bimolecular gas-phase exchange SiH3OCH3 + AlH3 → SiH4 + AlH2(CH3O) by transition-state theory with Eckart tunneling on PW6B95-D3(BJ)//ωB97X-D3(BJ) (remark: not checked against measurements; overstated, as the saddle lies below the reactants) -> log10 of the rate constant in cm³ molecule⁻¹ s⁻¹ (100 °C, high-pressure limit) -9.3, log10 of the rate constant in cm³ molecule⁻¹ s⁻¹ (200 °C, high-pressure limit) -9.3, log10 of the rate constant in cm³ molecule⁻¹ s⁻¹ (300 °C, high-pressure limit) -9.5, log10 of the rate constant in cm³ molecule⁻¹ s⁻¹ (400 °C, high-pressure limit) -9.9
diamond cubic Si in Fd-3m, zinc-carbon pair (Zn_Si–C_i), spin magnetic moments of 0 and 1 μB in charge states 0 and -1, respectively, metastable in charge state 0 by DD-r2SCAN + one-dimensional multiphonon theory with HSE06 coupling (remark: the same atoms are lower as another defect; from an extrapolated curve; other routes probably dominate; such values missed their lab check badly, and real capture can be far faster) -> direct multiphonon capture cross-section at 300 K (hole capture at charge -1) 6.4e-22 cm²
tetragonal P42/nmc Hf0.5Zr0.5O2 co-doped with Sc on 3.12% of cation sites and H on 1.56% of anion sites, unstressed, disorder represented by a single Zr16Hf15ScO63H quasirandom cell by DFT (LDA) (remark: the same calculation in r2SCAN+rVV10 missed its lab check) -> energy relative to the polar Pca21 phase 36.1 meV per formula unit
hexagonal wurtzite ZnO(0001) slab between the V-terminated (111) surfaces of two VN electrodes shorted together, monodomain film 8 cation layers thick, rock-salt-type VN strained into registry with it by PBEsol with a finer k-mesh on r2SCAN+rVV10 geometries (remark: the same calculation in r2SCAN+rVV10 missed its lab check; an electrode reconstructed; an interface reacted; carriers spilled into the film in r2SCAN+rVV10, so barriers and fields reflect a pinned band edge, not the interface; includes any change in the interface's bonding) -> change in the electron barrier on polarization switching (pointing away from the electrode minus toward it) -0.96 eV
CdF2 (111), ligand transfer F* + AlCl(CH3)2 → Cl* + AlF(CH3)2, which hands Cl to a top Cd atom (originally bonded to 7 F), in-plane supercell area: 1.50 nm2 by r2SCAN+rVV10 -> zero-point correction to the adsorption energy before reaction 0.05 eV, zero-point correction to the reaction energy (from the separated reactants to the separated products) 0.01 eV
the transition state for diffusion of N into the Ru(10-10) surface, the most weakly bound atom of an adsorbed layer of 4.3 N atoms/nm² (3 per cell), with the others left on the surface, between its most stable site up to 2.15 Å deep and that 2.15 to 4.3 Å deep by rev-vdW-DF2 -> vibrational frequency of N in the fixed host (lower of two modes across the path) 719 cm⁻¹, vibrational frequency of N in the fixed host (higher of two modes across the path) 807 cm⁻¹
gaseous LaCl2(CO), name: carbonyldichlorolanthanum by ωB97M-V//ωB97X-D3(BJ) (remark: not checked against measurements) -> adiabatic electron affinity 1.14 eV
Mg atom inserted into amorphous La2Si2O7, total charge +2, E_F halfway between the band edges, sample mean over cells with the metal at each cell's lowest-energy site by DD-PBE0 on r2SCAN geometries (remark: not checked against measurements; a learned potential made the glass; the glass settled further in some cells) -> solution energy (against a free Mg atom) -5.49 eV
subsurface interstitial O under the ferromagnetic Co(0001) surface, 2 O adatoms per cell (4.2 nm⁻²), the most weakly bound one moved to its preferred site between 2.15 and 4.3 Å deep while the rest remain adsorbed by BEEF-vdW on rescaled rev-vdW-DF2 geometries (remark: the same calculation in rev-vdW-DF2 missed its lab check on pure metals) -> energy relative to O on the surface 2.50 eV
gaseous NbCl4(OSiMe3), name: tetrachloro(trimethylsiloxo)niobium by ωB97M-V//ωB97X-D3(BJ) -> change in the cation's energy on relaxing from the neutral's geometry -1.10 eV, change in the anion's energy on relaxing from the neutral's geometry -0.41 eV
polar Pca2₁ Hf0.5Zr0.5O2 with cation-site Sc and anion-site F fractions of 3.12% and 1.56% respectively, unstressed, disorder represented by a single Zr16Hf15ScO63F quasirandom cell by r2SCAN+rVV10 -> density 8.067 g/cm³, effective polar phonon frequency 310 cm-1
near-interface Si dangling bond backed by three Si, Al2O3 on Si(001), 0.5 Å into the Si from interface 2, the lower (001) face of Si against Al2O3, total charge 0, reaction: Si-F + H2O → Si-OH + HF by r2SCAN + harmonic transition-state theory (remark: one path at one site in one model; only H's modes are counted, with one too many at the saddle; no tunnelling; not checked against measurements) -> kinetic isotope effect on the forward rate, hydrogen over deuterium (at 125 °C) 1.7, kinetic isotope effect on the forward rate, hydrogen over deuterium (at 400 °C) 1.4, kinetic isotope effect on the reverse rate, hydrogen over deuterium (at 125 °C) 1.2, kinetic isotope effect on the reverse rate, hydrogen over deuterium (at 400 °C) 1.1
α-cristobalite SiO2(101) with 4.9 single silanols per nm², C atom (in C2CoNO3; bonded to O and Co; one of 2 alike) of the adsorbed product of the step Co(CO)3(NO) → Co(CO)2(NO)* + CO, coverage 0.61 per nm² by r2SCAN ΔSCF on r2SCAN+rVV10 geometries (remark: its lab check passed, but had no case like this; the product may have lower forms) -> core-level C 1s binding energy (from the vacuum level of the adsorbate-free surface, calibrated to one measured line) 292.77 eV
CuBr(s) in F-43m, etch reaction CuBr(s) + 2 CO(g) → CuBr(CO)2(g) by RPBE//r2SCAN+rVV10 (remark: only r2SCAN+rVV10 has a lab check's verdict) -> overall reaction energy per atom removed -0.79 eV
polar orthorhombic ZrO2 (space group 29) with a cation-site Ce fraction of 6.25%, Zr30Ce2O64 SQS supercell, one configuration, matched to the polar phase's (001) plane at +3% biaxial strain, own lowest-energy orientation by DFT-r2SCAN (remark: not checked against measurements) -> energy relative to the polar Pca21 film -19.5 meV per formula unit
orthorhombic Ta3N5, interstitial potassium atom (K_i) by DD-RSH-CAM -> distance from the K atom to its nearest neighbour, N (charge +1) 2.51 Å
bixbyite In2O3 in Ia-3, aluminum-molybdenum pair (AlIn–MoIn), charge +1, spin 1, on the In site with 6 O at a mean 2.18 Å and the In site with 6 O at a mean 2.19 Å, about C1 symmetry, nucleus: Al with 6 O at 1.94 to 2.15 Å, part of the defect, 3.3 Å from the atom with the most spin by DFT-HSE06 -> quadrupole coupling eQVzz/h of ²⁷Al 4.93 MHz, field-gradient asymmetry η 0.39, net spin on the atom (in its Voronoi cell) 0.006 electrons, net s spin on the atom (in its PAW sphere) 0.003 electrons, net p spin on the atom (in its PAW sphere) 0.002 electrons
one W atom adsorbed on two Ag monolayers grown pseudomorphically on Pt(111) by DFT-PBEsol (remark: the same calculation in r2SCAN+rVV10 missed its lab check on metal adatoms; the added element's arrangement is assumed) -> adsorption energy from the free atom (negative if bound) -2.807 eV
amorphous Ga-Zn oxide (Ga:Zn = 5:1), O atom (bonded to 2 Ga and 2 Zn; 3.08 Å from the defect) at an O vacancy (charge 0; the missing O was bonded to 3 Ga; nearest metals Ga at 1.2 Å, Ga at 1.7 Å, Ga at 2.6 Å, Ga at 3.1 Å and Ga at 3.1 Å) by HSE06 on r2SCAN geometries (remark: such values missed their lab check; a learned potential made the glass; includes a lasting rearrangement of the glass) -> quadrupole coupling C_Q of ¹⁷O 3.29 MHz
layered hexagonal phase of AlN containing magnesium at 16.7% and silicon at 16.7% of the cation sites, constrained to stay flat, Al32Mg8Si8N48 SQS supercell, one configuration, coherent with wurtzite (0001) at -3% biaxial strain by DFT (LDA) (remark: not checked against measurements) -> energy relative to the wurtzite film 633.5 meV per formula unit
hydroxylated anatase TiO2(001), with 4.7 terminal OH per nm², adsorbed product of the step O-H* + MgCp2 → O-Mg(C5H5)* + CpH, coverage 0.78 per nm² by r2SCAN on r2SCAN+rVV10 geometries (remark: the real surface's full reconstruction is left out; the product may have lower forms) -> shift of the vacuum level by the adsorbate (relative to the adsorbate-free surface) 0.38 eV
Ge-doped InSb (F-43m, 4.5×10²⁰ cm⁻³, 3.12% of Sb sites substituted), neutral dopants in a periodic supercell, undoped r2SCAN+rVV10 lattice parameters by DFT-r2SCAN (remark: not checked against measurements) -> mean linear lattice strain if the cell were freed -0.219 %, linear lattice strain per dopant density -4.86 Å³, calculated change in the band gap from the dopants' lattice strain alone 0.040 eV
the second transition state in the aqueous cleavage of the Si-N bond of Si(NHSiH3)(NH2)2-NH2 (a cluster model of silicon nitride) by HF with HCl, 3 further explicit waters, etchant at 1 mol/L, its parts already together, associative path; at this point: 2 H transfers by B3LYP-D4/C-PCM -> Si-N distance (bond to the leaving group) 1.701 Å, magnitude of the imaginary frequency 670 cm-1
otherwise clean InN(10-10) surface, reaction Ga(CH3)3(g) + NH2* → NH(Ga(CH3)2)* + CH4(g) (exchange with a surface group; the two bonds swap partners) at a surface In atom, adjacent N-H group, surface supercell of 1.61 nm² by transition-state theory on r2SCAN+rVV10 (remark: not checked against measurements; a barrierless path may exist; a higher saddle may lie on the way; a lower path may exist; the surface rearranged as it relaxed) -> log10 of the rate of crossing the barrier in s⁻¹ (from the gas at 1 Torr, per free site, 550 °C) -1.5, log10 of the rate of crossing the barrier in s⁻¹ (from the gas at 1 Torr, per free site, 700 °C) -1.1, log10 of the rate constant of crossing the barrier in s⁻¹ (from the adsorbed state, 400 °C) -3.0, log10 of the rate constant of crossing the barrier in s⁻¹ (from the adsorbed state, 550 °C) 0.1, log10 of the rate constant of crossing the barrier in s⁻¹ (from the adsorbed state, 700 °C) 2.3
a-InGaZnO (In:Ga:Zn = 1:3:2), O atom (neighbours Ga at 1.84 Å (which has 4 O), Ga at 1.88 Å (5 O), In at 2.17 Å (5 O)), melt-quench model no. 7, without defects, 1 eV smearing, energy calibration from the experimental ZnO peak position by LAK with a full core hole on r2SCAN geometries (remark: such values missed their lab check; a learned potential made the glass) -> onset of the O K-edge absorption (where the cross-section reaches 0.25 Mb) 532.36 eV, centroid of the O K-edge absorption (over 528 to 548 eV) 538.65 eV, peak energy of the O K-edge absorption (1st of 3 peaks) 535.2 eV, peak energy of the O K-edge absorption (2nd of 3 peaks) 538.6 eV, peak energy of the O K-edge absorption (3rd of 3 peaks) 540.8 eV
single gold adatom on aluminum (111) subjected to 3% in-plane biaxial compression by RPBE (remark: not checked against measurements) -> hopping diffusion barrier in the easiest direction 0.114 eV, barrier for exchange with a surface atom 0.560 eV
amorphous SiOCN with 11 at.% H (Si40O40N18C10H14 model), reaction Si-N + HBr → Si-Br + H-N of one molecule with one Si-N bond, product, typical Si–N bond of 1.73 Å, attacked Si: 3 O, 1 N, leaving N: 3 Si at 115°, 122° to the bond by r2SCAN+rVV10 (remark: the glass is a bond-switching model) -> Bader charge of the attacked Si 3.10 e, Bader charge of the leaving N -2.03 e, Bader charge of the molecule's Br -0.67 e, Bader charge of the transferred H 0.48 e
a-InGaZnO (In:Ga:Zn = 3:1:2), O atom (bonded to 3 In and 1 Zn; 2.75 Å from the defect) at an O vacancy holding two H (charge 0; as two H on metals; the missing O was bonded to 4 In; nearest metals In at 2.1 Å, In at 2.2 Å, In at 2.5 Å, In at 2.5 Å and Ga at 3.6 Å) by LAK on r2SCAN geometries (remark: such values missed their lab check; a learned potential made the glass) -> quadrupole coupling C_Q of ¹⁷O -1.96 MHz
reaction Ir(C2H4)2(Cp)* → Ir(C2H4)(Cp)* + C2H4* on Ir(111) precovered with 3.7 NH per nm², periodic surface cell of 1.61 square nanometres by harmonic transition-state theory on rev-vdW-DF2 (remark: this method missed its lab check on clean surfaces' barriers; the layer has a lower arrangement that the search missed; the search may have missed a lower arrangement of the layer; a lower path, on which other bonds change too, may exist; DFT didn't follow the whole path; may be too fast, as any rise to the separated fragments isn't counted) -> log10 of the forward rate constant in s⁻¹ (200 °C) -7.5, log10 of the forward rate constant in s⁻¹ (300 °C) -4.1, log10 of the forward rate constant in s⁻¹ (400 °C) -1.8, log10 of the reaction probability per collision from the gas (300 °C, if the layer doesn't block it) -14.0
amorphous In-Ga-Zn oxide (In:Ga:Zn = 1:1:4), O atom (bonded to 1 In and 3 Zn at 1.98 to 2.16 Å), defect-free, quenched sample 6 by HSE06 on r2SCAN geometries (remark: such values missed their lab check; a learned potential made the glass) -> quadrupole coupling C_Q of ¹⁷O -2.10 MHz
Sc-doped Σ5 (001) twist grain boundary in bcc Mo, Γ = 1/0.99 atoms/nm² by RPBE (remark: only its sign in r2SCAN was checked against measurements) -> Rice-Wang change in the work of separation per solute atom (negative if embrittling) (solute at its most stable site on either fracture surface) -1.11 eV
α-Al2O3 in R-3c, gold dopant on an aluminum site (AuAl), charge state -1, total spin 1/2, approximate point group C1 by r2SCAN on HSE06 geometries -> net spin on all the Al atoms 0.00 electrons, net spin on all the Au atoms 0.54 electrons, net spin on all the O atoms 0.46 electrons